Computed values

When a neutral N vacancy (site 1 of 6) in Al₂Ga₃InN₆ [P3m1, trigonal] (cell size N_atoms = 36) is calculated with PBE, the mean outward shift of the defect site's first shell of neighbours is -0.039 Å and the largest shift of a host atom is 0.070 Å. When the ditantalum pentoxide(100) surface [Pmmn, orthorhombic] (9.7 Å thick film) is calculated with SevenNet-l3i5 (machine-learned potential), the surface energy is 0.8 J/m2. When Sb on the Ta site in WTaS₄ [P6̄m2, hexagonal] (1/4 substitution) is calculated with LDA (remark: doubtful), the density of states within about 0.4 eV of the Fermi level is 0.220 states/eV per atom. When WNbS₂Se₂ [Cm, monoclinic] is calculated with r²SCAN+rVV10, the density of states within about 0.2 eV of the Fermi level is 0.483 states/eV per atom. When As on the Se site (site 2 of 2) in Se₂S₇ [P1, triclinic] (12.5% As doping) is calculated with HSE06@PBE, the theoretical gap between filled and empty levels is 1.159 eV, the net spin moment of the cell is 1 μB and the largest spin moment on one atom is 0.235 μB. When TiSc₃N₄ [Pm3̄m, cubic] is calculated with PBE, the density is 4.520 g/cm³, the mean distance to the nearest neighbour is 2.222 Å, the lattice constant a is 4.443 Å, the mean distance from Sc to its 6 nearest neighbours is 2.222 Å and the mean distance from Ti to its 6 nearest neighbours is 2.222 Å. We ran GFN1-xTB (tight binding) on cadmium gallium oxide [R3m, rhombohedral] and found that its elastic constant C44 is 7.30 GPa, its highest zone-centre vibration of the computed cell is 591.7 cm⁻¹, its Poisson's ratio (Hill average) is 0.397, its longitudinal speed of sound in a polycrystal is 3.436 km/s, its transverse speed of sound in a polycrystal is 1.418 km/s and its elastic Debye temperature is 201.1 K. We ran PBE+D3(BJ) on a neutral H interstitial in ordered In₀.₅Ga₀.₅Se [P6̄m2, hexagonal] (32-atom supercell, elemental reference states) (remark: doubtful) and found that its formation energy is 1.2 eV.